First-principles data

Calculations on an O atom (bonded to 3 Ga and 1 Zn at 1.87 to 2.27 Å) in amorphous Ga-Zn oxide (Ga:Zn = 1:1) (defect-free, quenched sample 1) with r²SCAN (remark: such values missed their lab check; a learned potential made the glass) yield an oxygen-17 quadrupolar coupling C_Q of -1.56 MHz and an EFG asymmetry parameter η of 0.53.
Calculations on the Ru/a-Ti3SiN4/Ru junction with an approximately 10 Å film of melt-quenched Ti3SiN4 between hcp Ru(0001) slabs (min. energy over 3 small samples, stack read from bottom to top, orientation relationship: close-packed rows parallel) with r2SCAN + Landauer transport (remark: this method missed its lab check on sharp joins of pure metals; a learned potential made the glass) yield an area-specific resistance of 7.24 fΩ m², a mean probability of electron backscattering at the interface of 92.5 % and a specific Landauer conductance (per unit area) of 0.1276 ×10¹⁵ S/m².
Calculations on the etch step (*Si)3SiH + H(g) → (*Si)2SiH2 + *Si• (H• breaking the Si-Si back bond) on Si(111) covered by 1 ML H (one per top Si atom) (lateral cell area of 1.15 nm²) with HSE06-D3(BJ)//r2SCAN+rVV10 with a CCSD(T) cluster correction (remark: not checked against measurements) yield a reaction energy relative to the separated reactants of -0.71 eV.
With HSE06 on r2SCAN+rVV10 geometries, we obtain for monoclinic Hf0.5Zr0.5O2 (P21/c) (0% biaxial strain relative to the polar phase's (001) plane, lowest-energy orientation for this phase, one Hf16Zr16O64 SQS cell) (remark: not checked against measurements) a highest occupied energy level vs. that of the ferroelectric Pca2_1 film, aligned on the anions of -0.06 eV and a conduction band edge relative to that of the polar Pca21 film, with levels aligned at the anions of -0.31 eV.
Calculations on an O atom (bonded to 4 In; 3.60 Å from the defect) at interstitial H (charge +1; as a hydroxyl; nearest metals Zn at 2.4 Å, In at 2.6 Å, Ga at 2.6 Å, In at 2.8 Å and In at 2.9 Å) in InGaZnO4 quenched into the amorphous state at 270 K ps⁻¹ with r²SCAN (remark: not checked against measurements; a learned potential made the glass; without the cell's charged background, about 0.2 eV higher per unit of positive charge; with the core hole its sign may differ) yield an initial-state O 1s core-level shift (CLS) from the mean O binding energy in the defect-free film of -0.40 eV and an initial-state chemical shift of the O 1s XPS binding energy from the same atom's defect-free value of 0.18 eV.
With r²SCAN, we obtain for N-doped Si3Ge (P-4m2, 6.25% of Ge sites substituted, 7.5×10²⁰ cm⁻³) (ordered alloy, periodic array of neutral dopants, at the undoped r2SCAN lattice, site symmetry m) (remark: not checked against measurements; another form is close in energy, and other methods may prefer it) a mean linear strain ε_lin if the fixed-cell constraint were released of -0.523 %, a lattice strain Δc/c₀ at zero stress of -0.524 %, a stress-free strain perpendicular to c of -0.522 %, a linear lattice strain per unit dopant concentration of -6.93 Å³ and a calculated Eg(strained) − Eg(unstrained) for the dopant-induced lattice strain alone of -0.035 eV.
With r²SCAN, we obtain for cleavage on the (0001) plane of MoP [P-6m2] (WC-type structure) (remark: this method missed its lab check; leaves out plastic flow and lattice trapping) a K_Ic (Griffith) of 1.50 MPa m^0.5.
Calculations on the (213) surface of Al3Ti [I4/mmm] (outer planes as cut: Al/Ti/Al/Al at depths of 0.0/0.4/0.7/1.1 Å, axes: 3.8 × 3.8 × 8.6 Å) with RPBE//rev-vdW-DF2 (remark: not checked against measurements) yield a workfunction of 4.04 eV.
With HSE06, we obtain for a S atom occupying an O lattice site in tetragonal GeO2 (charge-neutral) a S self-force constant along the softest principal axis of 4.9 eV/Å², an intermediate principal on-site spring constant k_mid of sulfur of 28.8 eV/Å² and an on-site force constant of S along the stiffest direction of 44.8 eV/Å².
Calculations on the reaction N-H* + MoF6 → N-MoF5* + HF (first ligand exchange) on β-Si3N4(0001) with 6.0 NH2 and 6.0 NH per nm² (1.50 nm² cell) with transition-state theory on HSE06-D3(BJ)//r2SCAN+rVV10 with a ωB97M-V cluster correction (remark: r2SCAN+rVV10 missed its lab check on barriers; a lower path may exist) yield a log₁₀ of the first-order rate constant for reaction from the adsorbed state, in s⁻¹, at 400 °C of 3.6.
With PBEsol + Landauer transport, we obtain for the Σ15 (5-12)[11-2] symmetric tilt grain boundary in bcc Nb (remark: the same calculation in r2SCAN missed its lab check) an area-specific resistance of 0.573 fΩ m², a mean probability of electron backscattering at the interface of 52.4 % and a specific Landauer conductance (per unit area) of 0.9156 ×10¹⁵ S/m².
With HSE06 on r2SCAN geometries, we obtain for an In atom (neighbours O at 2.12, 2.15, 2.19, 2.20 and 2.25 Å; nearest metal In at 3.17 Å; 4.87 Å from the defect) at an O vacancy (charge +1; the missing O was bonded to 3 In; nearest metals In at 1.9 Å, In at 2.1 Å, In at 2.2 Å, Zn at 3.5 Å and Zn at 3.6 Å) in amorphous In-Zn oxide (In:Zn = 2:1) (remark: a learned potential made the glass; the structure isn't a minimum in HSE06; it may ionize in a larger cell; this form is never the stable one in HSE06) a s-orbital spin population in the atom's PAW sphere of 0.003 electrons, a spin-up minus spin-down p occupancy of the atom's PAW sphere of 0.001 electrons and a d contribution to the atomic spin moment inside the PAW sphere of 0.000 electrons.
With r²SCAN, we obtain for Ga migration by the interstitial mechanism in Si2N2O [Cmc21] (path: the lowest for long-range travel along one line, charge +1) (remark: not checked against measurements) a migration barrier at a hydrostatic volumetric strain of -1.5% of 0.599 eV, a migration barrier at a hydrostatic volumetric strain of +1.5% of 0.555 eV, an Em at -2% biaxial (001) in-plane strain of 0.662 eV, an Em at +2% biaxial (001) in-plane strain of 0.520 eV, a migration energy at -1% strain under uniaxial stress along [100] of 0.561 eV and a migration energy at +1% strain under uniaxial stress along [100] of 0.594 eV.
With a collision-limit estimate on PBE0-D3(BJ), we obtain for the gas-phase reaction WCl5(OiPr) → WCl4(OiPr) + Cl (remark: not checked against measurements) a log10 of the upper limit to the high-pressure-limit rate constant (s⁻¹) at 200 °C of -8.0, a log10 of the upper limit to the high-pressure-limit rate constant (s⁻¹) at 300 °C of -3.7 and a log10 of the upper limit to the high-pressure-limit rate constant (s⁻¹) at 400 °C of -0.6.
With ωB97M-V//ωB97X-D3(BJ), we obtain for gaseous AsCl(SH) (name: chloro(sulfanyl)arsenic) (remark: not checked against measurements) an IP_ad of 7.95 eV.
Calculations on the transfer of CH3CH(CH2)CH3 from adsorbed Al(CH3CH(CH2)CH3)F to the Al-terminated Al3Ta(110) surface leaving adsorbed AlF with harmonic transition-state theory on rev-vdW-DF2 (remark: this method missed its lab check on barriers; the saddle has no imaginary mode on a rigid slab) yield a log10 kf(200 °C) in s⁻¹ of 4.2, a log10 kf(300 °C) in s⁻¹ of 5.8, a log10 kf(400 °C) in s⁻¹ of 6.9 and a log10 of the reverse rate constant in s⁻¹ at 300 °C, per site at unit coverages of 11.8.